Simulation summary

DFT (r2SCAN) run on tetragonal ordered Hg0.75Zn0.25Te (space group P-4m2, No. 115) finished: wavenumber of the lowest-lying optical phonon at the Brillouin zone centre (negative if imaginary) = 20.84 cm^-1
PET-OMat-S+D3(BJ) (machine-learned potential) run on triclinic ordered Sb2Se1.5Te1.5 (space group P-1, No. 2) finished: wavenumber of the lowest-lying optical phonon at the Brillouin zone centre (negative if imaginary) = 36.02 cm^-1
RPBE run on rhombohedral ordered AlP0.5Sb0.5 (space group R3m, No. 160), 1 GPa finished: wavenumber of the lowest-lying optical phonon at the Brillouin zone centre (negative if imaginary) = 75.21 cm^-1
DFT (r2SCAN) run on hexagonal BAl2N3 (space group P6_3mc, No. 186) finished: wavenumber of the lowest-lying optical phonon at the Brillouin zone centre (negative if imaginary) = 124.1 cm^-1, mean high-frequency relative permittivity = 4.484, zero-frequency electronic refractive index (directional average) = 2.118, birefringence Δn (ne − no) = -0.033